First-principles data

We ran LDA on a sheet of SnMoS4 in Pmmn (1 layer) and found that its N(E) within ~0.2 eV of EF is 0.321 states/eV per atom.

We ran LDA on the (100) facet of P1 Sn1 Sr1 in P4/nmm, No. 129 (8.6-Å-thick slab) and found that its N(E) within ~0.2 eV of EF is 0.351 states/eV per atom.

When ordered WGe₀.₅Si₁.₅ in P4mm, No. 99 is calculated with r²SCAN, the N(E) within ~0.2 eV of EF is 0.092 states/eV per atom.

When the (100) facet of tetragonal diplatinum silicide (7.9-Å-thick slab) is calculated with WC, the N(E) within ~0.2 eV of EF is 0.546 states/eV per atom.